DFT results

hybrid DFT (HSE06) run on diamond-cubic Ge, (N_{Ge}–Si_{Ge}) defect complex, at the measured lattice, charge 0, spin 1/2, about Cs symmetry, nucleus: Ge with 4 Ge at 2.45 Å, 6.17 Å from the atom with the most spin, mean of 2 alike (remark: the isotropic part lacks core polarization) finished: principal ⁷³Ge hyperfine value (smallest in size) = -6.70 MHz, principal ⁷³Ge hyperfine value (middle in size) = -6.95 MHz, principal ⁷³Ge hyperfine value (largest in size) = -10.1 MHz